{"compound": "cubic perovskite BaMoO3", "space_group": "Pm-3m", "method": "DFT (PBEsol)", "ρ_calc [g cm⁻³]": 7.224, "mean nearest-neighbour distance [angstrom]": 2.173, "unit-cell edge length a [angstrom]": 4.014, "average nearest-neighbor distance at the 12-coordinate Ba site [angstrom]": 2.838, "observed": "density = 7.08 g/cm³ (cubic perovskite, theoretical density), a = 4.04 Å (perovskite type)"}
{"compound": "Ga3YN4", "space_group": "No. 8", "method": "r2SCAN meta-GGA", "ρ_calc [g cm⁻³]": 5.657, "mean nearest-neighbour distance [angstrom]": 1.980, "unit-cell edge length a [angstrom]": 12.18, "cell parameter along the b axis [angstrom]": 3.335, "unit-cell parameter c [angstrom]": 5.794, "angle β between the conventional lattice vectors a and c [degrees]": 117.9}
{"compound": "Ag2FeNi3O8", "space_group": "No. 166", "method": "DFT-LDA", "ρ_calc [g cm⁻³]": 6.803, "mean nearest-neighbour distance [angstrom]": 1.920, "unit-cell edge length a [angstrom]": 5.930, "unit-cell parameter c [angstrom]": 13.84, "average nearest-neighbor distance at the 4-coordinate Ag site [angstrom]": 2.097}
{"compound": "body-centered cubic W", "method": "DFT (PBEsol)", "ρ_calc [g cm⁻³]": 19.46, "mean nearest-neighbour distance [angstrom]": 2.732, "unit-cell edge length a [angstrom]": 3.154, "average nearest-neighbor distance at the 8-coordinate W site [angstrom]": 2.732, "observed": "density = 19.3 g/cm³ (cubic), a = 3.15 Å (bcc, 298 K)"}
{"compound": "Cs2PbTe3", "space_group": "No. 63", "method": "DFT (PBEsol)", "ρ_calc [g cm⁻³]": 5.330, "mean nearest-neighbour distance [angstrom]": 3.214, "unit-cell edge length a [angstrom]": 16.68, "cell parameter along the b axis [angstrom]": 10.69, "unit-cell parameter c [angstrom]": 5.982, "avg. 1NN shell distance (Te site) [angstrom]": 2.964}
{"compound": "AuInSe2", "space_group": "No. 156", "method": "DFT (PBEsol)", "ρ_calc [g cm⁻³]": 7.071, "mean nearest-neighbour distance [angstrom]": 2.579, "unit-cell edge length a [angstrom]": 4.304, "unit-cell parameter c [angstrom]": 6.876, "average nearest-neighbor distance at the 4-coordinate In site [angstrom]": 2.678}
{"compound": "ordered In0.5Ga0.5N", "space_group": "No. 166", "method": "DFT (PBEsol)", "ρ_calc [g cm⁻³]": 8.035, "mean nearest-neighbour distance [angstrom]": 2.189, "unit-cell edge length a [angstrom]": 3.138, "unit-cell parameter c [angstrom]": 15.45, "average nearest-neighbor distance at the 6-coordinate In site [angstrom]": 2.296}
{"compound": "CdBeF4", "space_group": "No. 65", "method": "DFT (PBEsol)", "ρ_calc [g cm⁻³]": 4.939, "mean nearest-neighbour distance [angstrom]": 1.821, "unit-cell edge length a [angstrom]": 6.505, "cell parameter along the b axis [angstrom]": 6.720, "unit-cell parameter c [angstrom]": 3.037, "average nearest-neighbor distance at the 6-coordinate Be site [angstrom]": 1.826}
{"compound": "TaSiC2", "space_group": "No. 160", "method": "DFT (PBEsol)", "ρ_calc [g cm⁻³]": 7.949, "mean nearest-neighbour distance [angstrom]": 1.956, "unit-cell edge length a [angstrom]": 3.190, "unit-cell parameter c [angstrom]": 16.57, "average nearest-neighbor distance at the 4-coordinate Ta site [angstrom]": 2.072}
{"compound": "MoCoAl2", "space_group": "No. 123", "method": "DFT (PBE)", "ρ_calc [g cm⁻³]": 6.441, "mean nearest-neighbour distance [angstrom]": 2.530, "unit-cell edge length a [angstrom]": 2.770, "unit-cell parameter c [angstrom]": 7.016, "average nearest-neighbor distance at the 8-coordinate Mo site [angstrom]": 2.798}
{"compound": "WVO4", "space_group": "No. 65", "method": "DFT (PBE)", "ρ_calc [g cm⁻³]": 7.613, "mean nearest-neighbour distance [angstrom]": 1.967, "unit-cell edge length a [angstrom]": 6.645, "cell parameter along the b axis [angstrom]": 6.855, "unit-cell parameter c [angstrom]": 2.862, "average nearest-neighbor distance at the 6-coordinate W site [angstrom]": 1.997}
{"compound": "Ge3SSe2", "space_group": "No. 139", "method": "DFT (PBEsol)", "ρ_calc [g cm⁻³]": 5.448, "mean nearest-neighbour distance [angstrom]": 2.703, "unit-cell edge length a [angstrom]": 3.886, "unit-cell parameter c [angstrom]": 16.47, "average nearest-neighbor distance at the 6-coordinate Ge site [angstrom]": 2.747}
{"compound": "MnFePtPd", "space_group": "No. 99", "method": "DFT (PBEsol)", "remark": "not the ground state", "ρ_calc [g cm⁻³]": 12.35, "mean nearest-neighbour distance [angstrom]": 2.657, "unit-cell edge length a [angstrom]": 2.756, "unit-cell parameter c [angstrom]": 7.300, "average nearest-neighbor distance at the 12-coordinate Pd site [angstrom]": 2.698}
{"compound": "WVAs2Cl2", "space_group": "No. 187", "method": "PBE+D3(BJ)", "ρ_calc [g cm⁻³]": 7.263, "mean nearest-neighbour distance [angstrom]": 2.547, "unit-cell edge length a [angstrom]": 2.970, "unit-cell parameter c [angstrom]": 13.64, "average nearest-neighbor distance at the 6-coordinate V site [angstrom]": 2.568}
{"compound": "CaAl2C2", "space_group": "P2/m", "method": "r2SCAN meta-GGA", "ρ_calc [g cm⁻³]": 2.678, "unit-cell edge length a [angstrom]": 4.241, "cell parameter along the b axis [angstrom]": 3.177, "angle β between the conventional lattice vectors a and c [degrees]": 108.0}
{"compound": "W2B", "space_group": "No. 140", "method": "DFT-LDA", "ρ_calc [g cm⁻³]": 17.63, "mean nearest-neighbour distance [angstrom]": 2.357, "unit-cell edge length a [angstrom]": 5.497, "unit-cell parameter c [angstrom]": 4.719, "average nearest-neighbor distance at the 15-coordinate W site [angstrom]": 2.733, "observed": "density = 17.09 g/cm³ (tetragonal, theoretical density), a = 5.6, c = 4.7 Å (tetragonal)"}